First-principles data

Task: estimate the binary-encounter-Bethe (BEB) theory on G0W0 levels//ωB97X-D3(BJ) result for gaseous GaF3(CO) (name: carbonyltrifluorogallium) (remark: not checked against measurements).
Answer: electron energy at the peak of the ionization cross section 116 eV